Calculated properties

At the r2SCAN meta-GGA level, InSb (F-43m) at a substitutional B doping level of 4.5×10²⁰ cm⁻³ (In-site dopant fraction x = 3.12%) (neutral dopants in a periodic supercell, lattice constants fixed at the undoped r2SCAN+rVV10 values, without SOC) (remark: not checked against measurements; the doped cell is a semimetal) shows a conduction-band velocity normalised to the undoped value, after correction for supercell folding, at the energy to which one electron per dopant would fill the band of 0.98, a spectral weight of the unfolded conduction band at the hypothetical E$_{F}$ for n = N$_{dopant}$ of 86 %, a boron admixture in the conduction band at the level reached if each dopant gave one electron of 3.5 % and a pre-doping CB weight on the replaced atom at E$_{F}$ for 1 e⁻ per dopant of 1.7 %.
At the RPBE//r2SCAN+rVV10 level, the reaction Pd(DME)* + 2 Cl* → Pd vacancy + PdCl2(DME)(g) (DME = 1,2-dimethoxyethane) at a top Pd atom (originally bonded to 4 Cl) on α-PdCl$_{2}$ (110) (1.55 nm^2 surface supercell) (remark: not checked against measurements; a state may be metastable) shows an E$_{des}$ of the etch product of 0.11 eV.
At the DFT (PBEsol) level, the band of the O-H stretch of hydrogen-bonded OH bonded to Si (the lower in wavenumber of 2 such; one mode per cell) at the reacting site after the step O-H* + SiMe3(OEt) → O-SiMe2(OEt)* + CH4 on α-cristobalite SiO$_{2}$(101) surface with 4.9 single silanol groups per nm² (supercell cross-section 1.6 nm²) (remark: not checked against measurements; the product may have lower forms; rough, from few k-points) shows an IR intensity per cell summed over both in-plane directions of 1000 km/mol.
According to LDA on r2SCAN+rVV10 geometries, a slab model of the orthorhombic Pca21 Hf$_{0.5}$Zr$_{0.5}$O$_{2}$ (001) surface (free-standing, 6 cation layers) (1 × (F⁻ adsorbate on the positive side, substitutional F at an O site on the negative side) per 26 Å² cell, Hf and Zr occupying alternate planes, polar along c) (remark: not checked against measurements; rough, as the bare film leaves this phase) has a reaction energy per pair of surface charges added to the bare film, consuming HF and releasing H$_{2}$O (negative = favorable) of -1.855 eV.
According to RPBE//r2SCAN+rVV10, the etch step (*Ge)(*GeH)2GeCl + HF(g) → (*Ge)(*GeH)GeClF + *GeH2 (HF breaking the Ge-Ge chain bond) on Ge(110) with a single hydrogen atom chemisorbed on each first-layer germanium atom (supercell cross-section 1.36 nm²) (remark: r2SCAN+rVV10 missed its lab check on barriers) has a reaction barrier measured from the adsorbed initial state of 2.49 eV, an E(TS) − E(separated reactants) of 2.36 eV and an E$_{a}$,rev of 0.92 eV.
At the rev-vdW-DF2 level, the adsorbed acetylacetonato complex AlH$_{2}$(acac) on Co(0001) (acac: acetylacetonate) (remark: some starts fell apart, so it may be short-lived) shows a maximum C–O bond distance in the adsorbate of 1.43 Å and a maximum Al–H bond distance in the adsorbate of 1.92 Å.
At the r2SCAN+rVV10 level, one CO2 molecule in non-crystalline GeS$_{2}$ (at one cell's bottleneck, in a ring of 10 Ge and 10 S atoms, centred 2.76 Å from the nearest atom of the undisturbed glass, closest contact O to S 2.96 Å) (remark: not checked against measurements; a learned potential made the glass) shows an energy barrier for permeation from the gas phase to the highest saddle point on the most favourable path through the glass of -0.09 eV, a bottleneck energy of the easiest diffusion path through the glass, relative to the most stable site of 0.31 eV and a ZPVE contribution to the permeation energy barrier of 0.02 eV.
According to optB88-vdW//rev-vdW-DF2, the reaction Cu(acac)2* + H* → Cu(acac)* + Hacac* on Al/Cu-terminated θ-CuAl2(101) (Hacac: acetylacetone (enol), acac: acetylacetonate) (remark: the same calculation in rev-vdW-DF2 missed its lab check; the path may rise further; the barrier may be far too high, as the path may not begin at the reactant's lowest pose; only an estimate, as no saddle converged) has a reaction barrier referenced to the separately adsorbed reactants of 1.44 eV.
According to r2SCAN on HSE06 geometries, substitutional Ta on the Al site in aluminum nitride (AlN) (charge +1, spin 1/2, about Cs symmetry, nucleus: Al with 4 N at 1.87 to 1.91 Å, 3.03 Å from the atom with the most spin) has a local spin population from Voronoi analysis of 0.011 electrons.
At the r2SCAN+rVV10 level, antipolar orthorhombic (Pbca) ZrO2 with V on 3.12% of the cation sites and N on 1.56% of the anion sites (stress-free, one quasi-random Zr31VO63N cell) shows a mean V charge state from Bader partitioning, positive for electron loss of 2.16 e, a mean Zr charge state from Bader partitioning, positive for electron loss of 2.69 e, a mean O charge state from Bader partitioning, positive for electron loss of -1.34 e and a mean N charge state from Bader partitioning, positive for electron loss of -1.14 e.
At the r2SCAN + one-dimensional multiphonon theory with HSE06 coupling level, substitutional Ge on the La site in A-type lanthana (net magnetization 1 μB (q = 0), 0 μB (q = -1), metastable geometry for q = -1) (remark: one charge is never the lowest (negative U); from an extrapolated curve; depends on where the coupling is taken; such values missed their lab check badly, and real capture can be far faster) shows a σ$_{n}$ (direct multiphonon, 300 K, q = 0) of 1.9e-16 cm².
According to r2SCAN-D4//ωB97X-D3(BJ), the gas-phase dissociative ionization e⁻ + NbF5(NCMe) → NbF5⁺ + MeCN + 2 e⁻ (NCMe: acetonitrile) (remark: not checked against measurements) has a thermodynamic threshold (T = 0 K) of 14.05 eV.
According to ωB97X-D3(BJ), the saddle point for the gas-phase HfH(CH$_{3}$O)$_{3}$ + H$_{2}$ → HfH$_{2}$(CH$_{3}$O)$_{2}$ + CH$_{3}$OH protonolysis reaction (singlet PES) has an imag. freq. (abs. value) of 1110 cm⁻¹, a length of the extra hafnium-hydrogen bond connecting the two reaction partners of 2.13 Å, a Hf-H Mayer bond order (extra bond between the reactants) of 0.19 and a Hirshfeld fragment charge (first reactant) of 0.03 e.
According to r2SCAN molecular dynamics, one impact of a neutral 15 eV Ar atom on free monolayer of h-BN (incident along the normal, on a line that passes 0.71 Å from B at the top and 0.73 Å from N at the top, slab at 0 K) (remark: not checked against measurements; one trajectory, not a mean) has a residual broken-bond count in the slab of 0.00.
At the rev-vdW-DF2//r2SCAN+rVV10 level, the etch step (*N)2(*NH)Si(NH2) + HF(g) → (*N)(*NH)SiF(NH2) + *NH (HF breaking the Si-N back bond (to *N), with a neighbouring group of the surface as the proton's relay) on a-Si$_{3}$N$_{4}$ with 4.3 NH$_{2}$/nm² and 4.3 NH/nm² (surface Si with pre-reaction bonds to N of 1.71, 1.71, 1.81 and 1.85 Å, of which the 1.85 Å one breaks, lateral cell area 1.16 nm²) (remark: not checked against measurements; its edge-sharing tetrahedra may be unusually reactive; one patch of a glass that a learned potential made; one site of one small amorphous model; the surface is metastable, as it has a lower form) shows a ΔE (separated reactants → product) of -1.90 eV.
According to LC-ωPBE-D3(BJ)/SMD//B3LYP-D4, H$_{2}$PO$_{4}$⁻-mediated cleavage of the Si-O bond of Si(OH)$_{2}$F-OH in water (3 extra explicit H2O, [etchant] = 1 M, associative alternative to the lowest pathway found) (remark: this method missed its lab check) has an overall free-energy barrier ΔG‡ (25 °C, largest climb from the reactants or any earlier minimum) of 32.3 kJ/mol.
At the RPBE + transition-state theory with a kT/h prefactor level, an Al dangling bond (backed by three N) near the interface of Si$_{3}$N$_{4}$ on the polar faces of Al$_{0.25}$Ga$_{0.75}$N (0.7 Å into the Al0.25Ga0.75N from interface 1, the metal face, (0001), of Al0.25Ga0.75N against Si3N4, total charge 0, reaction: Al-H → bare Al + H on a nearby anion) (remark: one path at one site in one model; not checked against measurements) shows a base-10 logarithm of the zero-point-corrected forward rate in s⁻¹ at 125 °C of -11.2 and a base-10 logarithm of the zero-point-corrected forward rate in s⁻¹ at 400 °C of -1.1.
At the harmonic transition-state theory on rev-vdW-DF2 level, adsorbed Si$_{3}$H$_{8}$ splitting into adsorbed SiH$_{3}$SiH$_{2}$ and adsorbed SiH$_{3}$ on the Si-terminated (10$\bar{1}$2) facet of TaSi$_{2}$, precovered with 7.9 CH$_{3}$ nm⁻² (cell cross-section 1.53 nm^2) (remark: this method missed its lab check on clean surfaces' barriers; the surface itself rearranges; the layer rearranges into a higher form than its reference, and a lower one may exist; an adsorbed state may be short-lived; the layer has a lower arrangement that the search missed; counts from the reactant's rearranged layer; the top may be too high, as its layer is in a higher form than the reactant's; further bonds break past the saddle) shows a log10 of the reverse reaction rate per site in s⁻¹ at unit coverages and 300 °C of -4.7.
According to r2SCAN-D4/SMD//B3LYP-D4, the aqueous cleavage of the Si-H bond of SiH-H on an edge of a ten-atom cage cut from silicon and capped with H, as on a (100) face (a cluster model of silicon) by OH⁻ with N(CH3)4⁺ (3 further explicit waters, etchant at 1 mol/L, its parts already together, associative path) (remark: this method missed its lab check) has a Gibbs energy change ΔG for forming the prereaction complex from the separated reactants at 25 °C of 29.1 kJ/mol, a relative Gibbs energy of TS1 (Si-O formation, 25 °C, separated reactants taken as zero) of 48.4 kJ/mol, a ΔG(INT1, adduct) at 25 °C relative to separated reactants of 22.0 kJ/mol, a G(TS2) − G(separated reactants) for the Si–H bond-breaking step at 25 °C of 54.5 kJ/mol, a relative free energy of the bond-cleaved second intermediate bearing a new group on its center (25 °C, sum of isolated reactants set to zero) of 38.5 kJ/mol and a Gibbs free energy of the product complex relative to the separated reactants at 25 °C of -59.9 kJ/mol.
According to DD-PBE0 on HSE06 geometries, a complex of substitutional Nb on the Hf site and a H interstitial defect in monoclinic hafnia (charge +1, spin 1/2, about C1 symmetry, nucleus: Hf with 7 O at 2.04 to 2.24 Å, 3.41 Å from the atom with the most spin) has a local spin population from Voronoi analysis of 0.003 electrons.
According to CCSD(T)//ωB97X-D3(BJ), the gas-phase dissociative ionization e⁻ + SiMe2(OEt)2 → SiMe2(OEt)⁺ + OEt + 2 e⁻ (remark: not checked against measurements; a structure keeps a stray imaginary mode) has a thermodynamic threshold (T = 0 K) of 11.18 eV.
At the PBE0-D3(BJ)//ωB97X-D3(BJ) level, the bimolecular gas-phase exchange SiH$_{3}$Br + AlH$_{3}$ → SiH$_{4}$ + AlH$_{2}$Br (remark: not checked against measurements) shows a ΔH‡ (298 K, singlet path, vs. separated reactants) of -12.3 kJ/mol.
At the HSE06//r2SCAN+rVV10 level, the reaction HF(g) → HF(surface, split or whole) on anatase TiO$_{2}$(001) fluorinated with 4.7 terminal F nm⁻², plus 3.1 HF nm⁻² adsorbed (1.28 nm^2 surface supercell) (remark: not checked against measurements; a rebuilt layer, which a real surface needn't reach) shows a ΔE$_{r}$ averaged over coverage from 0 to this value of -1.00 eV and an average reaction energy from 1.6 per nm² to this coverage of -0.99 eV.
According to r2SCAN on HSE06 geometries, a complex of substitutional C on the O site and substitutional Cl on the O site in m-zirconium dioxide (charge 0, spin 1/2, on the O site with 4 Zr at a mean 2.21 Å and the O site with 3 Zr at a mean 2.09 Å, about C1 symmetry, nucleus: O with 4 Zr at 2.14 to 2.36 Å, 2.76 Å from the atom with the most spin) (remark: this charge is never the stable one; in a test radical the isotropic part was over 25% off the all-electron value) has an isotropic part of the ¹⁷O hyperfine tensor of -5.74 MHz and a ¹⁷O anisotropic hfi parameter (A∥ − a)/2 of -2.85 MHz.